| Compound | Symmetry | Case | Functional | Remark | Result |
|---|---|---|---|---|---|
| the aqueous conversion of [Co(C10H13N2O8)(H2O)]⁻ (octahedral, quartet, ligand bound by 2 amine N and 3 carboxyl O, protonated at carboxyl O) to [Co(C10H13N2O8)(H2O)]⁻ (pentagonal bipyramidal, quartet, ligand bound by 2 amine N and 4 carboxyl O, protonated at carboxyl O) | - | ligand, in any protonation state: ethylenediaminetetraacetate | ωB97M-V/SMD//B3LYP-D4 with 12 explicit outer waters and a learned potential's vibrations | not checked against measurements; unsure by about 10 kJ/mol | standard free energy change ΔG° at 25 °C 14.0 kJ/mol |
| InP | F-43m | Ge_In at the P core of the perfect 60° dislocation, Burgers vector 1/2⟨110⟩, line along ⟨110⟩, glide plane (111), core structure: glide set, with a 5/7 ring and a single period, one defect per 16.7 Å of line | r²SCAN | this method missed its lab check in Si; includes the potential of a charged line, which depends on the cell | defect–dislocation binding energy for q = +1, positive for attraction 0.71 eV |
| α-cristobalite SiO2(101) with 4.9 single silanols per nm² | - | reaction O-AlEt2* + H → O-AlEt* + C2H6 (ligand's removal by a hydrogen atom; following O-H* + AlEt3 → O-AlEt2* + C2H6; the grafted Al is bonded to one O and one OH of the surface), 1.63 nm² cell | transition-state theory on r2SCAN+rVV10 | not checked against measurements | decadic logarithm of the rate of passage over the barrier (s⁻¹ per empty site) starting from gas at 1 Torr and 100 °C -5.4; decadic logarithm of the rate of passage over the barrier (s⁻¹ per empty site) starting from gas at 1 Torr and 200 °C -3.0; decadic logarithm of the rate of passage over the barrier (s⁻¹ per empty site) starting from gas at 1 Torr and 300 °C -1.5; decadic logarithm of the rate of passage over the barrier (s⁻¹ per empty site) starting from gas at 1 Torr and 400 °C -0.4 |
| wurtzite AlN | P63mc | Cr on Al's site, neutral, 3 unpaired electrons, 1e20 defects/cm³ | r2SCAN + T-matrix and Boltzmann transport | this method missed its lab check; leaves out scattering by the defect's spin or reorientation | mean rate of pure mass-difference scattering of phonons by defects at 2 THz 0.11 ns⁻¹; mean rate of pure mass-difference scattering of phonons by defects at 3 THz 0.63 ns⁻¹; mean rate of pure mass-difference scattering of phonons by defects at 4 THz 2.6 ns⁻¹; mean rate of pure mass-difference scattering of phonons by defects at 6 THz 35 ns⁻¹; mean rate of pure mass-difference scattering of phonons by defects at 8 THz 49 ns⁻¹; mean rate of pure mass-difference scattering of phonons by defects at 12 THz 37 ns⁻¹ |
| pristine GaAs(110) | - | surface Ga atom (bonded to 3 As, and to F of the adsorbate; 0.3 Å below the adsorbate-free surface's top heavy atom; one of 4 alike) beside reacted SF6 (split into F3S (with no bond to the surface) and 3 × F (on Ga)), coverage 0.74 per nm² | PBEsol ΔSCF on r2SCAN+rVV10 geometries | its lab check passed, but had no case like this; its calibration, in a metal, may not carry over; other products may be lower | EB(Ga 2p3/2) (adsorbate-free surface E_vac = 0, calibrated to one experimental line) 1122.00 eV |
| InAlP2 | P-4m2 | Mo on In's site | r2SCAN with HSE06 band edges | such peaks were too low in GaN | peak emission energy Eem for hole capture at charge 0 (if radiative) 1.03 eV |
| gaseous AsHI | - | name: hydridoiodoarsenic | binary-encounter-Bethe (BEB) theory on G0W0 levels//ωB97X-D3(BJ) | not checked against measurements | rate coefficient for ionization by electron impact (Maxwell–Boltzmann distribution, k_BT_e = 2 eV) 6.4e-16 m³/s; rate coefficient for ionization by electron impact (Maxwell–Boltzmann distribution, k_BT_e = 3 eV) 4.4e-15 m³/s; rate coefficient for ionization by electron impact (Maxwell–Boltzmann distribution, k_BT_e = 5 eV) 2.3e-14 m³/s; rate coefficient for ionization by electron impact (Maxwell–Boltzmann distribution, k_BT_e = 10 eV) 9.7e-14 m³/s |
| monoclinic ZrO2 | P21/c | Sr incorporated on the Zr sublattice neighboring Ta incorporated on the Zr sublattice, charge -2, spin 1/2, about C1 symmetry, nucleus: Ta with 7 O at 1.95 to 2.27 Å, part of the defect and with the most spin | HSE06 | transition-metal guests' couplings missed their lab check; much of the isotropic part may be the PAW potential's error; the PAW potential made test molecules' isotropic parts too large; the orbital term is left out, and may be large; the isotropic part lacks core polarization; in a test radical the isotropic part was over 25% off the all-electron value | tantalum-181 hyperfine A-tensor principal value closest to zero -336 MHz; intermediate-magnitude principal value of the ¹⁸¹Ta hyperfine coupling tensor -395 MHz; ¹⁸¹Ta A-tensor principal component with the largest absolute value -567 MHz |
| amorphous In-Ga-Zn-O (In:Ga:Zn = 4:1:1) | - | In atom (with a share of the trapped electrons; neighbours O at 2.17, 2.18, 2.20 and 2.26 Å; H at 2.12 Å; nearest metal In at 2.69 Å; 1.79 Å from the defect) at an O vacancy holding one H (charge -1; as H on metal; the missing O was bonded to 4 In; nearest metals In at 1.8 Å, In at 2.1 Å, In at 2.5 Å, In at 2.5 Å and Ga at 3.4 Å) | LAK ΔSCF on r2SCAN geometries | not checked against measurements; a learned potential made the glass; it may ionize in a larger cell; metals trap two of the electrons, and in HSE06 such forms are almost never as stable as charge +1; without the cell's charged background, about 0.2 eV higher per unit of positive charge | EB(In 3d) − ⟨EB(In 3d, defect-free film)⟩ -0.09 eV |
| β-Si3N4 | - | Ge incorporated on the Si sublattice neighboring P incorporated on the Si sublattice, net spin 1 μB at charge 0 and 0 μB at charge -1, in a metastable form at charge -1 | r²SCAN | one charge is never the lowest (negative U); this method missed its lab check | (-/0) charge transition level above the VBM 3.69 eV; (-/0) charge transition level below the CBM 1.30 eV |
| wurtzite ZnO with Sc on 8.33% of the cation sites and compensating vacancies on 4.17% of the cation sites | - | stress-free, one quasi-random Zn42Sc4O48 cell, uniform polarization reversal through the layered hexagonal structure | PBEsol | - | spontaneous polarization Ps (half the switched charge along c) 77.5 μC cm⁻² |
| amorphous In-Zn oxide (In:Zn = 2:1) | - | Zn atom (bonded to 4 O; 2.47 Å from the defect) at interstitial H (charge -1; as a hydroxyl; nearest metals Zn at 2.5 Å, Zn at 2.6 Å, Zn at 2.6 Å, In at 2.7 Å and In at 2.8 Å) | LAK on r2SCAN geometries | such values missed their lab check; a learned potential made the glass; it may ionize in a larger cell; metals trap two of the electrons, and in HSE06 such forms are almost never as stable as charge +1 | ⁶⁷Zn C_Q 38.6 MHz |
| β-Ga2O3 | - | F incorporated on the O sublattice neighboring Li incorporated on the Ga sublattice, charge +1, spin 1, on the Ga site with 4 O at a mean 1.84 Å and the O site with 3 Ga at a mean 1.91 Å, about Cs symmetry, nucleus: Ga with 4 O at 1.83 to 1.86 Å, 3.27 Å from the atom with the most spin | PBEsol on HSE06 geometries | the sign means little, as η is near 1 | nuclear quadrupole coupling constant (NQCC) of gallium-69 -16.2 MHz |
| C | Fd-3m | substitutional Be atom neighboring a substitutional O atom, net spin 1 μB at charge -1 and 0 μB at charge -2 | HSE06 | such energies were too low in their lab check | vertical emission energy for recombination of a conduction band electron with the defect in charge state -1 0.52 eV; E_abs for electron photoemission to the conduction band from q = -2 (vertical) 0.99 eV; classical (Franck-Condon) emission energy for radiative hole capture at charge -2 4.30 eV; vertical photoionisation energy for hole release from charge state -1 4.78 eV |
| ZnInGaO4 | R3m | Ce incorporated on the Ga sublattice, ordered model, charge +1, no free-carrier scattering, 1e20 defects/cm³, averaged over directions | PBEsol (partly with r2SCAN force constants) + T-matrix and Boltzmann transport | the same calculation in r2SCAN missed its lab check on dopants that give free carriers; the defect's scattering is probably a little low; the real, disordered material conducts heat much less well; probably a little high, from the phonon mesh | relative decrease in lattice thermal conductivity κL at 300 K 20 %; increase in thermal resistivity at 300 K 11 m K/kW |
| decomposition of CH3CCH3* into CH3CCH2* and H* over Ni/Si-terminated NiSi(010) (lattice constants ordered b < a < c) | - | - | rev-vdW-DF2 | the barrier may be too low, as DFT didn't follow the whole path | TS C···H distance (bond cleavage) 1.80 Å; imaginary frequency of the transition state (magnitude, rigid slab) 273 cm⁻¹; net Bader charge of the adsorbate at the transition state -1.36 e; ΔE_ZPE‡ for the forward reaction -0.15 eV |
| LaF3(0001) | - | ligand transfer F* + GaCl3 → Cl* + GaFCl2, which hands Cl to a top La atom (originally bonded to 9 F), 1.33 nm² cell | RPBE//r2SCAN+rVV10 | r2SCAN+rVV10 missed its lab check on barriers; a higher saddle may lie on the way; a lower path may exist | intrinsic activation energy (relative to the adsorbed reactant) 1.23 eV; ETS relative to the separated reactants 0.75 eV; activation energy of the reverse reaction, measured from the adsorbed products 0.16 eV |
| amorphous In-Ga-O with In:Ga = 1:2 | - | O atom (bonded to 1 In and 3 Ga at 1.83 to 2.60 Å), defect-free, quenched sample 4 | HSE06 on r2SCAN geometries | such values missed their lab check; a learned potential made the glass; the sign means little, as η is near 1 | ¹⁷O quadrupole coupling constant (C_Q) 2.93 MHz |
| the aqueous cleavage of the Si-N bond of SiF2-NH in the ring SiF2NH(SiH2NH)2 (a cluster model of silicon nitride) by water (helped by H3PO4) | - | 3 further explicit waters, etchant at 1 mol/L, associative path | ωB97M-V/SMD//B3LYP-D4 | this method missed its lab check | Gibbs free energy change at 25 °C from the separated reactants to transition state 4 (in which 2 H transfers occur) 20.6 kJ/mol; relative Gibbs energy of intermediate 4 (adduct, 25 °C, separated reactants taken as zero) -40.4 kJ/mol; Gibbs energy of the fifth transition state relative to the separated reactants (Si-O breaks and 3 H transfers, 25 °C) 35.7 kJ/mol; ΔG(INT5, adduct) at 25 °C relative to separated reactants 19.9 kJ/mol; G(TS6) − G(separated reactants), H transfer, 25 °C 24.4 kJ/mol; relative Gibbs energy of adduct IM6 at 25 °C (separated reactants = 0) 9.9 kJ/mol |
| amorphous In-Ga-O with In:Ga = 1:1 | - | O atom (of a hydroxyl; neighbours Ga at 1.89 Å (which has 4 O), In at 2.16 Å (5 O), In at 2.61 Å (6 O); H at 1.040 Å; 1.04 Å from the defect) at interstitial H (charge +1; as a hydroxyl; nearest metals Ga at 2.4 Å, Ga at 2.7 Å, In at 2.8 Å, In at 2.8 Å and In at 2.8 Å), 1 eV broadening, energy scale calibrated to ZnO's measured peak | r2SCAN with a full core hole | such values missed their lab check; a learned potential made the glass | O K-edge absorption onset at a cross section of 0.25 Mb 533.38 eV; intensity-weighted mean energy of the O K-edge absorption (528–548 eV) 539.73 eV; oxygen K-edge absorption peak energy (1st of 2 peaks) 534.6 eV; position of the 2nd of 2 oxygen K-edge absorption peaks 540.5 eV |
| Ti5Si3 | P63/mcm | In dissolved, rich limits set by the pure elements or spontaneous vacancies, ignoring other compounds | r²SCAN | not checked against measurements; this route is in doubt | equilibrium interstitial diffusion activation energy Q in the Ti-rich limit, measured from its lowest-energy site 4.05 eV; equilibrium interstitial diffusion activation energy Q in the Si-rich limit, measured from its lowest-energy site 3.52 eV |
| reaction 19/2 HfSi(s) + HfCpCl3(g) → 19/4 HfSi2(s) + 5 HfC(s) + 3/4 HfCl4(g) + 5/2 H2(g) | - | - | r2SCAN+rVV10//rev-vdW-DF2 | this method missed its lab check, putting depositions too far uphill | reaction energy from total electronic energies -2.23 eV; reaction free energy at 200 °C with each gas at 1 bar -4.13 eV; reaction free energy at 300 °C with each gas at 1 bar -4.37 eV; reaction free energy at 400 °C with each gas at 1 bar -4.62 eV |
| (La, Sc) co-doped Ruddlesden-Popper Sr5Ti4O13 (2 La on Sr sites and 2 Sc on Ti sites per 2 formula units) | - | lowest arrangement found, stress-free, space group P-1, the ideal Ruddlesden-Popper cell's axes a ≤ b | PBEsol | the same calculation in PBEsol on the r2SCAN+rVV10 structure missed its lab check | high-frequency dielectric constant along a 5.45; electronic dielectric constant ε∞ along b 5.45; cc component of the high-frequency dielectric tensor ε∞ 5.33 |
| GaN | - | B incorporated on the Ga sublattice neighboring Be incorporated on the Ga sublattice, charge 0, Cs symmetry, atom: the defect's B, with 4 N as neighbours | r²SCAN | - | Einstein wavenumber ν̃_E in the stiffest direction with the remaining atoms held fixed 687 cm⁻¹; ν̃_E (intermediate-stiffness axis, all other atoms fixed) 632 cm⁻¹; lowest vibrational wavenumber from the single-atom partial Hessian (all other atoms frozen) 571 cm⁻¹ |